## InGaP2(100) surface (Pmn21), 8.0 Å film
HSE06@PBE results
electron affinity χ: 3.76 eV

## AlVC2(11-20) surface (R3m), 9.8 Å film
DFT (r2SCAN) results
electron affinity χ: 3.79 eV

## In3AlGaAs5(010) surface (Cm), 4.2 Å film
DFT (PBEsol) results
electron affinity χ: 3.64 eV

## NaBS2(010) surface (P21/c), 8.2 Å film
RPBE results
electron affinity χ: 2.89 eV

## CuBiOTe(100) surface (P4/nmm), 8.0 Å film
DFT (PBEsol) results
electron affinity χ: 3.72 eV

## GeSnO4(010) surface (Cmmm), 10.0 Å film
DFT (PBE) results
electron affinity χ: 6.33 eV

## Cd3Zn2S3Se2(11-20) surface (R3m), 6.1 Å film
DFT (PBE) results
electron affinity χ: 3.92 eV

## Mo2NbReS8, two-dimensional (2D) nanosheet
HSEsol results
electron affinity χ: 4.17 eV

## beta-H2NiO2, two-dimensional (2D) nanosheet, 3 layers
DFT (r2SCAN) results
electron affinity χ: 0.79 eV

## HfSiO4 (P-421m), (100) surface, 6.7 Å film
DFT (PBEsol) results
electron affinity χ: 4.40 eV

## In2SeS (P3m1), two-dimensional (2D) nanosheet, 1 layer
DFT (LDA) results
remark: doubtful
electron affinity χ: 5.09 eV

## HfNiSi (F-43m), (110) surface, 4.0 Å film
DFT (PBEsol) results
electron affinity χ: 3.74 eV